First-principles data

When SiH₂Cl adsorbed on Si-terminated tetragonal MoSi₂(112) precovered with 1.8 C₆H₆ per nm² (periodic surface cell of 1.65 square nanometres) is calculated with optB88-vdW//rev-vdW-DF2 (remark: the same calculation in rev-vdW-DF2 missed its lab check on clean surfaces), the formation energy (gas-phase references: SiH₄, HCl, H₂) is -1.64 eV.
We ran DFT-r2SCAN on one C atom captured by the Ti monovacancy in titanium mononitride (space group No. 225) (C with 1 N in its first shell, host N relaxed away from lattice positions, Ti vacancy formation included, chemical potentials from diamond and elemental Ti) (remark: not checked against measurements) and found that its solution energy without ZPE correction is 7.47 eV.
When the reaction Ti-O + H2 → Ti-H + H-O of one molecule with one Ti-O bond in a-SrTiO₃ (one typical site, d(Ti–O) = 1.74 Å, ∠Ti–O–X = 111°, 127° and 142° to this bond, attacked Ti coordination 5 O, leaving O coordination 1 Ti + 3 Sr) is calculated with rev-vdW-DF2 on r2SCAN+rVV10 geometries (remark: not checked against measurements; a learned potential made the glass; other bonds change too; the search is unsure in glasses with a metal), the energy of the molecular precursor state relative to the gas-phase molecule plus the empty glass is 0.61 eV.
When a Li interstitial defect neighboring Sn on the Hf site (Liᵢ–Sn(Hf)) in m-hafnium dioxide (total spin moment of 0 μB in the +1 charge state and 1 μB in the 0 charge state) is calculated with HISS + one-dimensional multiphonon theory with HSE06 coupling (remark: one charge is never the lowest (negative U); from an extrapolated curve; near or past the s-wave limit, so it only shows fast capture; such values missed their lab check badly, and real capture can be far faster), the direct multiphonon electron capture cross-section at room temperature, charge state +1 is 6.6e-13 cm².